Computed values

formula  symmetry  system  method  atomic volume [Å³ per atom]
In1 Mg2 Rh4 Zr1  P4/mmm, tetragonal  -  DFT (PBEsol)  16
Ge1 Nb1 Pt1  P6$_{3}$mc, hexagonal  -  r2SCAN+rVV10  16
Ge4 Si1 Sn7  P3m1, trigonal  ε$_{biax}$ = +2.4% in the (0001) plane  DFT (PBEsol)  30
La2AgIn3  P3m1  at 6 GPa  AM05  24